Simulation summary

According to LAK on r2SCAN geometries, an In atom (bonded to 6 O at 2.07 to 2.62 Å) in amorphous InGaZnO4 of low density (4.75 g/cm³) (defect-free, quenched sample 5) (remark: such values missed their lab check, which had only other elements; a learned potential made the glass) has a quadrupole coupling C_Q of ¹¹⁵In of 355 MHz.